{"formula": "Bi3Cr4O14Y", "sg": "R-3m", "xc": "PBE+U", "formation energy [eV atom⁻¹]": -2.1}
{"formula": "Al3N7Sc4", "sg": "Cm", "xc": "PET-OMat-S (machine-learned potential)", "bulk modulus B_0 [GPa]": 206}